Computed values

orthorhombic NbVIrPt [#47] / DFT (r2SCAN) / net magnetic moment μ: 0.00 μB per atom
tetragonal Ca$_{2}$Ir$_{4}$AlSi$_{3}$ [#115] / DFT (r2SCAN) / Al quadrupolar coupling magnitude: 2.35 MHz / Al NQR frequency ν$_{NQR}$ (highest line): 0.704 MHz